Calculated properties

Calculations on MgZnAl in Imma with r²SCAN yield a (ρλ)_max (worst transport axis) of 10.8 ×10⁻¹⁶ Ω m².
With r²SCAN, we obtain for the La-Al-Sn compound La₂AlSn in Amm2, No. 38 a (ρλ)_max (worst transport axis) of 67.9 ×10⁻¹⁶ Ω m² and a current spin polarization of 69 %.
With r²SCAN, we obtain for Sr2YPt9 in R-3m a (ρλ)_max (worst transport axis) of 29.4 ×10⁻¹⁶ Ω m².
With r²SCAN, we obtain for CaGeAs in P4/nmm a (ρλ)_max (worst transport axis) of 45.8 ×10⁻¹⁶ Ω m².
With r²SCAN, we obtain for the Y-Au-Al compound YAuAl₃ in I4mm, No. 107 a (ρλ)_max (worst transport axis) of 26.2 ×10⁻¹⁶ Ω m².
With r²SCAN, we obtain for the Fe-Ni compound Fe₈Ni in I4/mmm, No. 139 a (ρλ)_max (worst transport axis) of 11.6 ×10⁻¹⁶ Ω m² and a current spin polarization of 62 %.
With r2SCAN+rVV10, we obtain for the Ce-Fe-Bi compound Ce₄FeBi₂ in I4/mmm, No. 139 a (ρλ)_max (worst transport axis) of 61.1 ×10⁻¹⁶ Ω m² and a current spin polarization of -10 %.
With r²SCAN, we obtain for Hf₄TaC₅ (hafnium tantalum carbide) in R3̄m, No. 166 a (ρλ)_max (worst transport axis) of 20.9 ×10⁻¹⁶ Ω m².
With r2SCAN+rVV10, we obtain for Cu2MnGaTe4 in I-42m a (ρλ)_max (worst transport axis) of 35.8 ×10⁻¹⁶ Ω m² and a current spin polarization of 100 %.
Calculations on the Pd-Cu-In compound Pd₂CuIn in Pmmn, No. 59 with r²SCAN yield a (ρλ)_max (worst transport axis) of 15.9 ×10⁻¹⁶ Ω m².
Calculations on Sr₂GaSi₃ (strontium gallium silicide) in Pmm2, No. 25 with r²SCAN yield a (ρλ)_max (worst transport axis) of 34.6 ×10⁻¹⁶ Ω m².
Calculations on As2TeSe6 in C2/m with r2SCAN+rVV10 yield a (ρλ)_max (worst transport axis) of 27.3 ×10⁻¹⁶ Ω m².